r2SCAN+rVV10 gives the reaction B-C + NH3 → B-NH2 + H-C of one molecule with one B-C bond in a-SiBCN containing 8 at.% H (Si28B24N54C8H10 cell) (at one 1.64 Å bond picked for a low transition state and for a low product, with the attacked B bonded to 1 N and 2 C, and the leaving C to 2 B and 2 Si at angles of 91°, 117° and 121° to the bond, in the product) (remark: the glass is a bond-switching model) a distance between the attacked B and the leaving C of 2.99 Å, a distance from the molecule-derived N to the attacked B site of 1.41 Å, a separation of the migrating hydrogen from the molecule-derived nitrogen of 2.54 Å and an interatomic distance between the departing C and the migrating H of 1.10 Å.